Calculated properties

| compound | space group | case | method | remark | result |
|---|---|---|---|---|---|
| (0001)-oriented GaN with NH2 (θ = 0.75) and NH3 (θ = 0.25) on separate top Ga atoms, after Cl-for-NH2 substitution at an areal density of 8.6 × 10¹⁴ cm⁻² | - | 1.05 nm² supercell | r²SCAN+rVV10 | the polar slab has an unscreened field | mean Bader charge (added Cl bonded to 1 Ga) -0.61 e; mean Cl-Ga bond length (added Cl bonded to 1 Ga) 2.179 Å |
| Cl diffusion along the coincidence interface of Mo(110) with bcc Ta(110) | - | 9:8 lattice match, 19.5° rotation, strains of 1.1% and 1.1% in Ta | PBEsol | the same calculation in r2SCAN missed its lab check; an idealized interface; metastable, as the host can rebuild around the defect; the defect probably lies lower away from the interface; an atom of the conductor has entered the other material | segregation energy from its most stable site in bulk Mo (negative if bound) -1.65 eV |
| gas-phase dissociative ionization e⁻ + Sc(SMe)3 → Sc(SMe)2⁺ + SMe + 2 e⁻ | - | - | r²SCAN-D4//ωB97X-D3(BJ) | not checked against measurements | thermochemical threshold energy at 0 K 9.67 eV |
| monoclinic ZrO2 | - | Al(Zr)–N(O), charge -1, spin 1/2, on the O site with 3 Zr at a mean 2.09 Å, about C1 symmetry, nucleus: Al with 5 O at 1.86 to 2.10 Å and 1 N at 2.00 Å, part of the defect, 2.0 Å from the atom with the most spin | HSE06 | this charge is never the stable one | quadrupole coupling eQVzz/h of ²⁷Al 4.16 MHz; field-gradient asymmetry η 0.34; net spin on the atom (in its Voronoi cell) -0.004 electrons; net s spin on the atom (in its PAW sphere) -0.004 electrons; net p spin on the atom (in its PAW sphere) -0.004 electrons |
| ScI3(ad) → ScI2(ad) + I(ad) on Al/Sc-terminated Al3Sc(111) precovered with 16.4 × 10¹⁴ Al atoms/cm² | - | supercell area of 1.16 nm² | harmonic transition-state theory on rev-vdW-DF2 | this method missed its lab check on clean surfaces' barriers; the surface itself rearranges; the barrier may be too high, as the path starts above the reactants' lowest state; the saddle has no imaginary mode on a rigid slab; the saddle is mainly another motion than the bond's breaking; may be too fast, as any rise to the separated fragments isn't counted | log10 of the forward rate constant in s⁻¹ (200 °C) 3.6; log10 of the forward rate constant in s⁻¹ (300 °C) 5.1; log10 of the forward rate constant in s⁻¹ (400 °C) 6.2 |
| CH3O adsorbed on Ir(100) | - | - | rev-vdW-DF2 | - | shortest bond from adsorbate O to surface Ir 2.08 Å; longest C-H bond length within the adsorbate 1.11 Å; C-O bond length within the adsorbate 1.43 Å |
| amorphous Si2N2O surface with 1.7 NH2/nm², 3.4 OH/nm² and 3.4 NH/nm² | - | etch step (*NH)(*O)SiF2 + HF(g) + NH3(g) → (*NH)SiF3 + *OH + NH3(g) (HF breaking the Si-O back bond, with NH3 as the proton's relay; once the site has reacted with 1 HF), the Si whose 1.62 Å bond is severed, initially bonded to F (1.58, 1.60 Å), O (1.62 Å) and N (1.68 Å), simulation cell of 1.18 nm² | transition-state theory on HSE06-D3(BJ)//r²SCAN+rVV10 | r2SCAN+rVV10 missed its lab check on barriers; a higher saddle may lie on the way; a proton is already shared or passed in the adsorbed state; its edge-sharing tetrahedra may be unusually reactive; one patch of a glass that a learned potential made; one site of one small amorphous model; the surface is metastable, as it has a lower form | log10 of the rate constant of crossing the barrier in s⁻¹ (from the adsorbed state, 25 °C) -19.8; log10 of the rate constant of crossing the barrier in s⁻¹ (from the adsorbed state, 250 °C) -6.5; log10 of the rate constant of crossing the barrier in s⁻¹ (from the adsorbed state, 600 °C) 0.6 |
| amorphous In2O3 | - | O atom (bonded to 3 In; 3.04 Å from the defect) at an O vacancy with one H 3.8 Å away (charge -1; as H on metal; the missing O was bonded to 3 In; the metals nearest to the vacant site are In at 1.8 Å, In at 1.9 Å, In at 2.2 Å, In at 3.5 Å and In at 3.5 Å) | LAK on r²SCAN geometries | such values missed their lab check; a learned potential made the glass; it may ionize in a larger cell; metals trap two of the electrons, and in HSE06 such forms are almost never as stable as charge +1 | quadrupole coupling C_Q of ¹⁷O 4.74 MHz |
| monoclinic HfO2 | P21/c | C on O's site next to Sc on Hf's site, charge 0, spin 1/2, on the O site with 3 Hf at a mean 2.08 Å, about C1 symmetry, nucleus: Sc with 6 O at 2.11 to 2.22 Å and 1 C at 2.29 Å, part of the defect, 2.29 Å from the atom with the most spin | DD-PBE0 on HSE06 geometries | not checked against measurements | quadrupole coupling eQVzz/h of ⁴⁵Sc -8.86 MHz |
| silanol-terminated SiO2 (α-cristobalite, (101) face) with 4.9 single ≡Si–OH sites per nm² | - | C atom (in C6H18N3O3Zr; bonded to 3 H and N; one of 5 alike) of the adsorbed product of the step O-Zr(NMe2)3* + O3 → O-Zr(NMe2)2(NMeCH2-OOOH)* (earlier: Zr(NMe2)4 binds at O-H and loses NMe2 as HNMe2), at a coverage of 0.61/nm² | r²SCAN on r²SCAN+rVV10 geometries | the product may have lower forms | Bader charge of C (ground state) 0.33 e; Bader charge of C (with the core hole, counting its charge) -0.78 e; adsorbate's gain of Bader electrons with the core hole (which overstates the charge transfer) 0.10; range of the initial-state C 1s shifts over the like atoms (highest less lowest) 0.14 eV |
| interstitial H in non-crystalline In-Ge oxide of metal ratio In:Ge = 5:1 | - | q = -1, hydroxyl site: O coordinated by In (2.17 Å), In (2.19 Å), In (2.25 Å), next O 1.38 Å away from H | r2SCAN | a learned potential made the glass; this method's wavenumbers just missed their lab check | harmonic O-H stretch wavenumber 2163 cm-1; O-H bond length 1.050 Å; Bader charge of H 0.65 e |
| elementary step C2H2_ad → 2 CH_ad on Al-terminated NiAl(100) | - | - | harmonic transition-state theory on RPBE//rev-vdW-DF2 | - | log10 of the forward rate constant in s⁻¹ (200 °C) -6.6; log10 of the forward rate constant in s⁻¹ (300 °C) -3.1; log10 of the forward rate constant in s⁻¹ (400 °C) -0.6; log10 of the backward rate constant in s⁻¹ (300 °C, per site at unit coverages) -5.9; log10 of the reaction probability per collision from the gas (300 °C) 0.0 |